First-principles data

Within DFT (PBEsol), hafnium zirconate [Pc] is found to have a theoretical minimum direct band gap of 4.002 eV.